{"compound": "monoclinic Cs2KMg2Te4Tl", "space_group": "Cm", "method": "hybrid DFT (HSE06)", "mean electron effective mass [m_e]": 0.42}
{"compound": "orthorhombic AgNaSe", "space_group": "Cmme", "system": "fixed NaAgS cell", "method": "DFT (PBEsol)", "mean electron effective mass [m_e]": 0.29}
{"compound": "monoclinic Ag2AuKS2", "space_group": "C2/c", "method": "DFT-LDA", "mean electron effective mass [m_e]": 0.37}
{"compound": "Ba3SiS", "space_group": "Imma", "method": "hybrid DFT (HSE06)", "mean electron effective mass [m_e]": 0.39}
{"compound": "BaCdAsF", "space_group": "P4/nmm", "system": "+0.75% uniaxial strain along [001]", "method": "hybrid DFT (HSE06)", "mean electron effective mass [m_e]": 0.25}
{"compound": "monoclinic C5H5I3GaN", "space_group": "P21/c", "method": "HSE06+D3(BJ)", "remark": "doubtful", "mean electron effective mass [m_e]": 8.21}
{"compound": "tetragonal Bi2OYb4", "space_group": "I4/mmm", "method": "DFT (r2SCAN)", "mean electron effective mass [m_e]": 0.16}
{"compound": "rhombohedral O6SnSrZr2", "space_group": "R3", "system": "P = 4 GPa", "method": "DFT (PBEsol)", "mean electron effective mass [m_e]": 0.75}
{"compound": "triclinic C7H9NO2S", "space_group": "P1", "method": "r2SCAN+rVV10", "remark": "doubtful", "mean electron effective mass [m_e]": 1.82}
{"compound": "Ba4BiI5", "space_group": "Immm", "method": "DFT (r2SCAN)", "remark": "doubtful: the differences between the cells may be largely numerical noise or rounding", "mean electron effective mass [m_e]": 0.44}
{"compound": "InAl4P4Sb", "space_group": "R3m", "system": "+1% biaxial strain in the (0001) plane", "method": "SCAN", "mean electron effective mass [m_e]": 0.36}
{"compound": "alpha-quartz O2Si", "space_group": "P3221", "system": "strained +4.5% in shear between [0001] and [11-20]", "method": "DFT (PBEsol)", "remark": "doubtful: the differences between the cells may be largely numerical noise or rounding", "mean electron effective mass [m_e]": 0.50, "lab value": "O2Si (amorphous): electron mass = 0.5 m_e (film, tunnelling effective mass, thermally grown thin oxide, Fowler-Nordheim tunnelling)"}
{"compound": "BaPbSn2O6", "space_group": "R32", "method": "DFT (PBEsol)", "mean electron effective mass [m_e]": 0.51}
{"compound": "rhombohedral ordered Cd0.8Zn0.2S", "space_group": "R3m", "method": "vdW-DF2", "mean electron effective mass [m_e]": 0.13}
{"compound": "trigonal Al2AsIn4P5", "space_group": "P3m1", "system": "-1.6% (0001) biaxial strain", "method": "hybrid DFT (HSE06)", "remark": "doubtful", "mean electron effective mass [m_e]": 0.12}
{"compound": "cubic HfO6Pb2Sn", "space_group": "Fm-3m", "method": "DFT (r2SCAN)", "mean electron effective mass [m_e]": 0.30}
{"compound": "orthorhombic BaSi2", "system": "+1.5% (010) biaxial strain, out-of-plane dimension fixed", "method": "DFT (r2SCAN)", "mean electron effective mass [m_e]": 0.42}
{"compound": "trigonal Al4Ga3InN8", "space_group": "P3m1", "system": "P = 6 GPa", "method": "hybrid DFT (HSE06)", "mean electron effective mass [m_e]": 0.39}
{"compound": "C26H26S2", "space_group": "P-1", "method": "mTASK", "remark": "doubtful", "mean electron effective mass [m_e]": 4.11}
{"compound": "monoclinic C38H22", "space_group": "P21/c", "method": "HSE06+D3(BJ)", "remark": "doubtful: the cell isn't fully relaxed", "mean electron effective mass [m_e]": 3.03}
{"compound": "triclinic C7H7NO3Se", "space_group": "P-1", "method": "N12", "remark": "doubtful", "mean electron effective mass [m_e]": 3.56}
{"compound": "trigonal ordered Ga0.875Al0.125S", "space_group": "P3m1", "method": "HSE06+D3", "mean electron effective mass [m_e]": 0.70}
{"compound": "monoclinic MoO4Zn", "space_group": "C2/c", "method": "r2SCAN+rVV10", "mean electron effective mass [m_e]": 3.97}
{"compound": "monoclinic CCuNO", "space_group": "Cm", "system": "+1.2% strain applied along the [010] axis", "method": "DFT-LDA", "mean electron effective mass [m_e]": 1.53}
{"compound": "tetragonal CsNa2NbSe4", "space_group": "I-42m", "method": "AK13", "mean electron effective mass [m_e]": 1.65}
{"compound": "rhombohedral AlS3Sc3Se3", "space_group": "R3", "method": "DFT (r2SCAN)", "mean electron effective mass [m_e]": 0.91}
{"compound": "orthorhombic AlGaSe3", "space_group": "Cmc21", "system": "+2% strain applied along the [001] axis", "method": "r2SCAN+D3(BJ)", "mean electron effective mass [m_e]": 0.20}
{"compound": "rhombohedral Bi2Te3", "space_group": "R-3m", "system": "+2.4% strain along [0001], no Poisson relaxation", "method": "HISS", "mean electron effective mass [m_e]": 0.13, "lab value": "unstrained Bi2Te3 (tetradymite, R-3m): electron mass = 0.58 m_e (density-of-states)"}
{"compound": "rhombohedral C4F6", "space_group": "R-3m", "method": "rVV10", "remark": "doubtful", "mean electron effective mass [m_e]": 6.83}
{"compound": "orthorhombic Au2GeSe3", "space_group": "Cmc21", "system": "+1.5% (100) biaxial strain, out-of-plane dimension fixed", "method": "DFT-LDA", "mean electron effective mass [m_e]": 0.48}
{"compound": "triclinic Br2PdS6", "space_group": "P-1", "system": "+0.5% strain applied along the [001] axis", "method": "DFT-LDA", "mean electron effective mass [m_e]": 1.06}
{"compound": "tetragonal MgP2Pb", "space_group": "I-42d", "system": "+0.8% strain applied along the [001] axis", "method": "hybrid DFT (HSE06)", "mean electron effective mass [m_e]": 0.11}